Simulation summary

r2SCAN gives the (011) surface of Ba24Sr11LuO36 (Pmmm) a surface energy per unit area of 0.4 J m⁻².
r2SCAN predicts that Ag8Zn3NiSc4F28 (P-1) has a G of 22 GPa and an E of 60 GPa.